DFT results

With PBE, we obtain for Al₂MnB₆ [R3̄m] an electronic DOS in a window of about ±0.2 eV centered on the Fermi energy of 0.342 states/eV per atom, a spin polarization near the Fermi level of 81.51 % and a largest single-site spin moment (m_max) of 0.944 Bohr magnetons. Calculations on Sb [Pm3̄m] with PBEsol (remark: doubtful) yield an electronic DOS in a window of about ±0.2 eV centered on the Fermi energy of 0.478 states/eV per atom. Calculations on SnBaCO [P3m1] with PW91 (remark: doubtful) yield an electronic DOS in a window of about ±0.2 eV centered on the Fermi energy of 0.024 states/eV per atom. With optB88-vdW, we obtain for VTiO₄ [Cmmm] an electronic DOS in a window of about ±0.2 eV centered on the Fermi energy of 0.489 states/eV per atom, a spin polarization near the Fermi level of 99.67 % and a largest single-site spin moment (m_max) of 0.938 Bohr magnetons. Calculations on WHfO₅ [Amm2] (at the lattice parameters of TiWO₅) with PBEsol yield an electronic DOS in a window of about ±0.2 eV centered on the Fermi energy of 0.083 states/eV per atom. With rVV10, we obtain for Al₄Ni₂CoIr [Pmmm] an electronic DOS in a window of about ±0.2 eV centered on the Fermi energy of 0.449 states/eV per atom. Calculations on GaAuHf [P6̄m2] (+3% equibiaxial strain in (0001)) with revPBE yield an electronic DOS in a window of about ±0.2 eV centered on the Fermi energy of 0.465 states/eV per atom. With PBE, we obtain for Ta2W2CN3 [P3m1] an electronic DOS in a window of about ±0.2 eV centered on the Fermi energy of 0.246 states/eV per atom. Calculations on cubic Laves phase Ir₂La with LDA (remark: doubtful) yield an electronic DOS in a window of about ±0.2 eV centered on the Fermi energy of 0.559 states/eV per atom. Calculations on ReTiSi [P6̄2m] (uniaxial strain ∥ [0001]: +3%, transverse dimensions constant) with PBE yield an electronic DOS in a window of about ±0.2 eV centered on the Fermi energy of 0.269 states/eV per atom, a total energy per atom referenced to zero strain of 12.56 meV/atom and a uniaxial normal stress (compression negative) of 8.913 GPa. With optB88-vdW, we obtain for VPtTe4 [C2/m] an electronic DOS in a window of about ±0.2 eV centered on the Fermi energy of 0.547 states/eV per atom, a spin polarization near the Fermi level of 42.20 % and a largest single-site spin moment (m_max) of 1.465 Bohr magnetons. With LDA, we obtain for hcp Os (under 2.5 GPa pressure) an electronic DOS in a window of about ±0.2 eV centered on the Fermi energy of 0.572 states/eV per atom and a Fermi velocity averaged over the Fermi surface of 8.259 10⁵ m/s. Calculations on Sn3Ge5C2 [Imm2] with revTPSS (remark: doubtful: the k-mesh, or the interpolation on it, may be too coarse) yield an electronic DOS in a window of about ±0.2 eV centered on the Fermi energy of 0.162 states/eV per atom. With PBEsol, we obtain for VLaO₂S [P4/mmm] (under 8 GPa pressure) an electronic DOS in a window of about ±0.2 eV centered on the Fermi energy of 0.576 states/eV per atom and a spin polarization near the Fermi level of 14.01 %. With LDA, we obtain for face-centered cubic Zn an electronic DOS in a window of about ±0.2 eV centered on the Fermi energy of 0.320 states/eV per atom. Calculations on Re₃B [Cmcm] (under 9 GPa pressure) with PW91 yield an electronic DOS in a window of about ±0.2 eV centered on the Fermi energy of 0.544 states/eV per atom. Calculations on AlAg [R3̄m] (starting from the CuPt-type structure) with PW91 yield an electronic DOS in a window of about ±0.2 eV centered on the Fermi energy of 0.343 states/eV per atom. Calculations on rock-salt SnAs [Fm3̄m] with AM05 yield an electronic DOS in a window of about ±0.2 eV centered on the Fermi energy of 0.312 states/eV per atom and a Fermi velocity averaged over the Fermi surface of 15.08 10⁵ m/s. With PBEsol, we obtain for MoTiS₂Se₂ [P3m1] (remark: doubtful) an electronic DOS in a window of about ±0.2 eV centered on the Fermi energy of 0.227 states/eV per atom. With r2SCAN+D3(BJ), we obtain for ReSTe [R3m] (-1% equibiaxial strain in (0001)) an electronic DOS in a window of about ±0.2 eV centered on the Fermi energy of 0.752 states/eV per atom, a Fermi velocity averaged over the Fermi surface of 3.148 10⁵ m/s, a total energy per atom referenced to zero strain of 1.652 meV/atom and a mean in-plane stress σ∥ (positive = tensile) of -1.202 GPa. With PBE, we obtain for rock-salt LaAs (-2.4% equibiaxial strain in (001)) (remark: doubtful) an electronic DOS in a window of about ±0.2 eV centered on the Fermi energy of 0.108 states/eV per atom. Calculations on Sn3Si [R3m] with LDA (remark: doubtful) yield an electronic DOS in a window of about ±0.2 eV centered on the Fermi energy of 0.096 states/eV per atom. Calculations on NiFeLi₂O₄ [I4̄m2] (-0.8% equibiaxial strain in (110)) with PBEsol (remark: doubtful) yield an electronic DOS in a window of about ±0.2 eV centered on the Fermi energy of 0.615 states/eV per atom. Calculations on rock-salt ZrN [Fm3̄m] with PBE yield an electronic DOS in a window of about ±0.2 eV centered on the Fermi energy of 0.328 states/eV per atom and a Fermi velocity averaged over the Fermi surface of 10.29 10⁵ m/s.